Computed values

compound & symmetry & case & theory & result \\
\hline
SrYAuSe$_{3}$(010) surface & P2$_{1}$/m, no. 11 & thickness t = 10.2 Å & HSE12 & theoretical band gap 2.44 eV \\
LaYPdCu & F$\bar{4}$3m, no. 216 & - & PET-OMat-S (machine-learned potential) & min. optical phonon freq. at Γ (imag. as negative) 51.33 cm^-1 \\
Y$_{2}$S$_{3}$ (yttrium sulfide) & Pnma, no. 62 & As$_{S}$ (5-fold site), doped with 8.33% arsenic & optB88-vdW+SOC & theoretical HOMO-LUMO gap 0.000 eV \\
RhAg$_{8}$(001) surface & I4/mmm, no. 139 & thickness t = 8.1 Å & N12 & work function 4.11 eV \\
HfNiP & Pnma, no. 62 & neutral V$_{P}$, supercell of 24 atoms & HSE12s & average DOS within approximately ±0.4 eV of the Fermi level 0.382 states/eV per atom \\
Ca2Cu3Ge & P63/mmc & - & r2SCAN meta-GGA & volume per atom 17.4 Å³/atom \\
In$_{2}$Al$_{2}$AsSb$_{3}$ & Cm, no. 8 & - & r²SCAN0 & theoretical largest gap near E$_{F}$ 0.923 eV; theoretical HOMO-LUMO gap 0.923 eV \\
ZrSe$_{2}$Br$_{2}$ & C2/m, no. 12 & Te$_{Br}$, 1-in-12 replacement & r²SCAN+D3(BJ)-ATM & net μ$_{spin}$ per cell 1 μB; highest spin moment of any atom 0.538 μB \\
ordered Hf$_{0.5}$Ti$_{0.5}$N(010) surface & Pmmn, no. 59 & thickness t = 6.6 Å & r2SCAN meta-GGA & average DOS within approximately ±0.2 eV of the Fermi level 0.367 states/eV per atom \\
MgPd$_{6}$Ag$_{5}$ & Cmmm, no. 65 & - & PET-MAD-S 1.6 (machine-learned potential) & Hill-averaged shear modulus G$_{H}$ 35.18 GPa; Hill-averaged Young's modulus 95.80 GPa; ν$_{VRH}$ 0.362; speed of sound (longitudinal, polycrystalline) 3.956 km s⁻¹; speed of sound (shear waves, polycrystal) 1.842 km s⁻¹; Θ$_{D}$ (elastic) 244.8 K \\
CaMgY$_{2}$(110) surface & P4/mmm, no. 123 & thickness t = 10.6 Å & HSE06 hybrid DFT & theoretical band gap 0.00 eV \\
Mo$_{2}$Si$_{3}$C$_{5}$ & Cm, no. 8 & - & DFT-LDA & average DOS within approximately ±0.4 eV of the Fermi level 0.356 states/eV per atom \\
BaCu$_{2}$Al(010) surface & Pmmn, no. 59 & thickness t = 10.4 Å & r2SCAN meta-GGA & mean nearest-neighbour (NN) spacing 2.621 angstrom; geometric slab thickness excluding atomic radii 9.040 angstrom; minimum atomic pair distance r$_{min}$ 2.415 angstrom \\
Hf6VZn5 & Cmmm & - & DFT (PBEsol) & average DOS within approximately ±0.4 eV of the Fermi level 0.872 states/eV per atom; spin polarization near the Fermi level -13.19 %; Hill-averaged shear modulus G$_{H}$ 43.94 GPa; Hill-averaged Young's modulus 118.0 GPa; highest spin moment of any atom 0.783 μB; ν$_{VRH}$ 0.343 \\
Sc$_{2}$PdAg(110) surface & P4/mmm, no. 123 & thickness t = 11.7 Å & DFT-LDA & work function 3.75 eV \\
VCuZn$_{6}$ & P4/mmm, no. 123 & neutral v$_{V}$, supercell of 32 atoms & HSE12s & average DOS within approximately ±0.4 eV of the Fermi level 0.234 states/eV per atom; spin polarization near the Fermi level -5.35 %; net μ$_{spin}$ per cell 6.2 μB; highest spin moment of any atom 2.221 μB \\